First-principles data

Compound; Space group; System; Theory; Strain energy E_s [meV per atom]; Uniaxial normal stress (compression negative) [GPa]
GaAlNP; P3m1; -1.5% uniaxial strain along [11-20]; SevenNet-l3i5 (machine-learned potential); 1.063; -1.454